DFT results

Q: What does r2SCAN give for GaAl2P2As [Imm2]?
A: The volume is 21 Å³/atom.